Formula, Space group, Case, Theory, Remark, Result
reaction Rh(CH2CHCH2)(CO)2(g) + 5/2 HCHO(g) → Rh(s) + CH3CHCH2(g) + 9/2 CO(g) + 2 H2(g), -, -, optB88-vdW//rev-vdW-DF2, "this method missed its lab check, putting depositions too far uphill", "reaction energy without zero-point or thermal corrections 1.54 eV; reaction free energy ΔG(T = 200 °C, pi = 1 bar for each gas) -1.44 eV; reaction free energy ΔG(T = 300 °C, pi = 1 bar for each gas) -1.97 eV; reaction free energy ΔG(T = 400 °C, pi = 1 bar for each gas) -2.50 eV"
low-cristobalite SiO₂(101) with 4.9 F per nm², -, "reaction Si* + F* + Al(CH3)3(g) → Si(CH3)* + AlF(CH3)2(g) at a top Si atom (originally bonded to 3 O and 1 F), 1.63 nm² cell", r²SCAN+rVV10, not checked against measurements, ΔE_uptake of the ligand -0.74 eV
hexagonal La₂O₃, -, "Ge atom occupying a La lattice site, with the pure elements as reservoirs", r²SCAN with HSE06 band edges, not checked against measurements, formation energy for EF in the middle of the band gap 5.23 eV; preferred defect charge q with the electron chemical potential at mid-gap 1 e
AlH(CH₃)₂Br* + ScBr₂* -> AlH(CH₃)Br* + Sc(CH₃)Br₂* on Al/Sc-terminated Al₃Sc (111), -, -, harmonic transition-state theory on rev-vdW-DF2, "this method missed its lab check on barriers; the saddle is only one stage's, and another may be higher; DFT didn't follow the whole path", "log10 of the forward rate constant in site⁻¹ s⁻¹ at 200 °C and unit coverages 5.4; log10 of the forward rate constant in site⁻¹ s⁻¹ at 300 °C and unit coverages 6.6; log10 of the forward rate constant in site⁻¹ s⁻¹ at 400 °C and unit coverages 7.5; common logarithm of the rate constant of the back reaction in s⁻¹ per site, at 300 °C and unit coverages 5.2"
TiAl3-type Pd₃Ta, -, "(110) top surface, current along [1-11], single crystal with fully diffuse surfaces", r²SCAN + a Boltzmann size-effect model, not checked against measurements; its bulk resistivity comes from a calculation that missed its lab check, resistivity of a 5 nm wide square wire at 295 K 44.4 micro-ohm cm; resistivity of a 10 nm wide square wire at 295 K 27.8 micro-ohm cm; resistivity of a 20 nm wide square wire at 295 K 19.3 micro-ohm cm
SiMeCl3 adsorbed on amorphous HfO2 with 6.7 OH per nm², -, "coverage 0.84 per nm², intact", HSE06-D3//r²SCAN+rVV10, "not checked against measurements; one small patch, and a learned potential made the glass; at best metastable, as a reacted form is lower in r2SCAN+rVV10; a bond of the surface opens", "adsorption energy, defined as E(adsorbate/surface) − E(surface) − E(free adsorbate) -1.27 eV"
zinc-blende InP, F-43m, "vacancy of In, charge -2, spin 1/2, about C3v symmetry, nucleus: P with 4 In at 2.56 to 2.58 Å, 4.08 Å from the atom with the most spin, mean of 3 alike", PBEsol on HSE06 geometries, the isotropic part lacks core polarization; in a test radical the isotropic part was over 25% off the all-electron value, "isotropic component of the phosphorus-31 hyperfine tensor 31.3 MHz; anisotropic part of the ³¹P hyperfine tensor, (A∥ − a_iso)/2 16.4 MHz"
Ru(tmm)(CO)3 adsorbed on Ru(0001), -, tmm: trimethylenemethane, rev-vdW-DF2, "this method missed its lab check; some starts fell apart, so it may be short-lived", "energy of adsorption (negative = exothermic) -3.40 eV; formation energy relative to Ru(s), CH₄(g), H₂O(g) and H₂(g) 6.87 eV"
W(CO)6 adsorbed on a free sheet of graphene, -, "coverage 0.77 per nm², intact", RPBE-D3//r²SCAN+rVV10, not checked against measurements, "adsorption energy, defined as E(adsorbate/surface) − E(surface) − E(free adsorbate) -0.39 eV"
gas-phase NH₂⁺ formation via e⁻ + SiH(NH₂)₃ → SiH(NH₂)₂ + NH₂⁺ + 2e⁻, -, -, ωB97M-V//ωB97X-D3(BJ), not checked against measurements, thermodynamic threshold energy at 0 K 15.90 eV
"Ga/F co-substituted polar orthorhombic Hf₀.₅Zr₀.₅O₂, Ga at 6.25% of the cation sublattice and F at 3.12% of the anion sublattice", -, "stress-free, one quasi-random Hf15Zr15Ga2O62F2 cell, lowest unconstrained path found for polarization reversal in 32 formula units", DFT (r2SCAN), not checked against measurements, "energy barrier to polarisation reversal, ΔEb 42.2 meV per formula unit"
"fluorinated α-Al2O3(0001), with 10.2 F per nm²", -, "reaction Al* + 3 F* + 3 H2(g) → Al vacancy + AlH3(g) + 3 HF(g) at a top Al atom (originally bonded to 3 F and 3 O), in a rebuilt form of the surface, 1.37 nm² cell", r²SCAN+rVV10, "this method missed its lab check on which materials etch; the starting site has a lower form; the surface has many rebuilt forms, and lower ones may exist", "overall reaction energy, normalised to the number of atoms removed 10.07 eV"
wurtzite AlN with Lu on 16.7% of the cation sites, -, "(0001) film at -3% biaxial strain, one quasi-random Al40Lu8N48 cell", DFT (PBEsol), not checked against measurements, "ε11^S (static, ⊥ c) 8.86; static dielectric constant along c at fixed strain 10.42"
InGaZnO₄ (amorphous), -, "In atom (with a share of the trapped electrons; neighbours O at 2.20, 2.25, 2.41 and 2.44 Å; nearest metal Zn at 2.67 Å; 2.06 Å from the defect) at an O vacancy holding one H (charge -1; as H on metal; the missing O was bonded to 2 In, 1 Ga and 1 Zn; nearest metals In at 2.1 Å, Ga at 2.1 Å, Zn at 2.2 Å, In at 2.3 Å and Zn at 3.3 Å)", DFT (r2SCAN), "not checked against measurements; a learned potential made the glass; it may ionize in a larger cell; metals trap two of the electrons, and in HSE06 such forms are almost never as stable as charge +1; without the cell's charged background, about 0.2 eV higher per unit of positive charge; with the core hole its sign may differ", "ΔEB(In 1s, initial state) with respect to the pristine-film In average 0.09 eV; initial-state ΔBE(In 1s) vs. the same atom without the defect -0.29 eV"
gas-phase reaction CrO2 → CrO + O, -, -, PBE0-D3(BJ), -, Cr-O bond length to the leaving ligand in the reactant 1.585 angstrom; total Wiberg-Mayer bond index to the leaving ligand 1.72; relaxed force constant of the dissociating bond 752 N/m; sum of Bader atomic charges over the leaving ligand in the reactant -0.87 e; vertical electronic dissociation energy (unrelaxed fragments) 487 kJ mol⁻¹
the reaction SiIOC(CH3)(CHC(CH3)(O))* → SiOC(CH3)(CHC(CH3)(O))* + I* on Si-terminated PtSi(011) (axes b < a < c), -, -, harmonic transition-state theory on RPBE//rev-vdW-DF2, -, "log10 of the forward rate constant in s⁻¹ at 200 °C 8.2; log10 of the forward rate constant in s⁻¹ at 300 °C 8.9; log10 of the forward rate constant in s⁻¹ at 400 °C 9.5; common logarithm of the rate constant of the back reaction in s⁻¹ per site, at 300 °C and unit coverages 7.9"